Crystal	Case	Functional	Remark	Total energy difference, heaped or upright configuration minus flat-lying configuration [eV]
Ti_6 cluster on monolayer MoSe2	unreacted with the surface	DFT (PBEsol)	the same calculation in r2SCAN+rVV10 missed its lab check; rests on an intact structure that is metastable against reacting with the surface	-1.02
a 5-atom Ta cluster on bare rutile TiO2(110)	unreacted with the surface	rev-vdW-DF2	the same calculation in r2SCAN+rVV10 missed its lab check; rests on an intact structure that is metastable against reacting with the surface; depends on the slab's thickness	-1.55
Au_5 cluster on monolayer MoTe2	unreacted with the surface	rev-vdW-DF2	the same calculation in r2SCAN+rVV10 missed its lab check; the program warned about an electronic state; the flat form isn't level	0.05